Calculated properties

Hf$_2$SnSSe$_5$ [Cm, #8], +2% [010] uniaxial strain by r²SCAN+D3(BJ) => longest Hf bond length in the first coordination shell 2.728 angstrom, ⟨ε$_⊥$⟩ -0.481 %
ordered YHf$_{0.5}$Ti$_{1.5}$Ir$_2$ [C222, #21], +0.8% [100] uniaxial strain by r²SCAN => longest Hf bond length in the first coordination shell 2.616 angstrom, ⟨ε$_⊥$⟩ -0.253 %
polar orthorhombic HfO$_2$ [Pca2$_1$, #29] by r²SCAN => longest Hf bond length in the first coordination shell 2.244 angstrom
HfNbTa$_2$Ge$_2$ [Cmcm, #63], at 10 GPa by r²SCAN => longest Hf bond length in the first coordination shell 2.721 angstrom, volumetric change -4.999 %
Hf$_3$SnO$_8$ [I-42m, #121], +2.4% isotropic strain within the (001) plane by r²SCAN (remark: doubtful: the result may have an error that comes from the set-up or the analysis) => longest Hf bond length in the first coordination shell 2.266 angstrom
Hf2ZrTiO8 [Cmm2] by r²SCAN => longest Hf bond length in the first coordination shell 2.102 angstrom